According to r2SCAN meta-GGA, monoclinic Sr3Au8Ga3 (C2/m, No. 12) has an E_f of -0.6 eV/atom.
According to r2SCAN+U, triclinic Tl3UI7 (P1, No. 1) has an E_f of -0.9 eV/atom.
At the r2SCAN meta-GGA level, Ca8Rh4B (Fd-3m) shows an E_f of -0.4 eV/atom.
At the r2SCAN meta-GGA level, ScZrPd4Ga2 (P-6m2) shows an E_f of -0.8 eV/atom.
At the r2SCAN+rVV10 level, C17H10BrNO3 (P-1) shows an E_f of -0.1 eV/atom.
According to r2SCAN meta-GGA, MnPd14Zn (Amm2) has an E_f of -0.2 eV/atom.
According to r2SCAN+rVV10, triclinic Ag2SbTe2 (P-1, No. 2) has an E_f of 0.0 eV/atom.
At the r2SCAN meta-GGA level, orthorhombic Ca6PtAu5 (Cmmm, No. 65) shows an E_f of -0.8 eV/atom.
According to r2SCAN meta-GGA, monoclinic Pm2TbYN4 (P2/m, No. 10) has an E_f of -1.8 eV/atom.
According to r2SCAN meta-GGA, tetragonal LiPaPN (P4/nmm, No. 129) has an E_f of -1.5 eV/atom.
According to r2SCAN+rVV10, In2SnSe5 (P1) has an E_f of -0.5 eV/atom.
According to r2SCAN+rVV10, La2MgRu (Cmcm) has an E_f of -0.2 eV/atom.
According to r2SCAN meta-GGA, BaYPt10 (Pmmm) has an E_f of -0.7 eV/atom.
According to r2SCAN meta-GGA, monoclinic BaYBS4 (P21/m, No. 11) has an E_f of -1.8 eV/atom.
According to r2SCAN+U, rhombohedral Ca2CoWO6 (R3, No. 146) has an E_f of -2.6 eV/atom.
At the r2SCAN+rVV10 level, monoclinic Rb3Ce2ThSe6 (C2/m, No. 12) shows an E_f of -1.9 eV/atom.
At the r2SCAN meta-GGA level, monoclinic KSbF5 (Cm, No. 8) shows an E_f of -2.7 eV/atom.
According to r2SCAN meta-GGA, orthorhombic Hf2RhIr (Cmcm, No. 63) has an E_f of -1.0 eV/atom.
According to r2SCAN meta-GGA, tetragonal Ti2IrSi2 (P4/mbm, No. 127) has an E_f of -1.0 eV/atom.
At the r2SCAN+rVV10 level, rhombohedral Y8Ge3SbTe4 (R-3m, No. 166) shows an E_f of -1.5 eV/atom.
According to r2SCAN meta-GGA, tetragonal Sr2NiIr3Ga4 (P-4m2, No. 115) has an E_f of -0.6 eV/atom.
At the r2SCAN+rVV10 level, monoclinic Ca2GaSbP (P21/m, No. 11) shows an E_f of -0.9 eV/atom.
According to r2SCAN meta-GGA, tetragonal Sc3MgAg4 (P4/mmm, No. 123) has an E_f of -0.3 eV/atom.
According to r2SCAN+rVV10, Ca2Ag2US6 (C2/m) has an E_f of -1.4 eV/atom.
According to r2SCAN meta-GGA, tetragonal Ag5Zn4In (P4/mmm, No. 123) has an E_f of 0.0 eV/atom.
According to r2SCAN meta-GGA, tetragonal Ca5Cu2Ag (I4/mcm, No. 140) has an E_f of -0.1 eV/atom.
According to r2SCAN meta-GGA, GdAgZnP2 (P3m1) has an E_f of -0.8 eV/atom.
At the r2SCAN meta-GGA level, rhombohedral Sc3Ni7Al2 (R-3m, No. 166) shows an E_f of -0.5 eV/atom.
At the r2SCAN meta-GGA level, tetragonal Ba2Au4Zn3Ge (P-4m2, No. 115) shows an E_f of -0.5 eV/atom.
At the r2SCAN meta-GGA level, hexagonal Ta2CAs (P63/mmc, No. 194) shows an E_f of -0.7 eV/atom.
At the r2SCAN meta-GGA level, YbIn2O(BO3)2 (C2) shows an E_f of -2.3 eV/atom.
At the r2SCAN meta-GGA level, monoclinic CoNiSb4 (P2/m, No. 10) shows an E_f of -0.1 eV/atom.